{"compound": "CuPtCo", "space_group": "I4mm", "method": "DFT-LDA", "magnetization M [Bohr magnetons per atom]": 0.66}
{"compound": "NiSr₂Ge", "space_group": "R3m", "system": "(112̄0) surface plane, slab thickness = 8.4 Å", "method": "GGA-PBEsol", "average DOS within approximately ±0.2 eV of the Fermi level [states/eV per atom]": 0.885}